DFT results

According to binary-encounter-Bethe (BEB) theory on Hartree-Fock orbitals with an ωB97M-V threshold, gaseous TaMe (name: methyltantalum) (remark: not checked against measurements; Hartree-Fock's electronic state may differ from DFT's) has a peak value of the total electron ionisation cross-section Q_ion of 9.28 Å² and an electron energy at the ionization cross section maximum of 58 eV.

According to binary-encounter-Bethe (BEB) theory on Hartree-Fock orbitals with an ωB97M-V threshold, gaseous Ir(MeCp) (name: (methylcyclopentadienyl)iridium) (remark: not checked against measurements; Hartree-Fock's electronic state may differ from DFT's) has a peak value of the total electron ionisation cross-section Q_ion of 20.1 Å² and an electron energy at the ionization cross section maximum of 72 eV.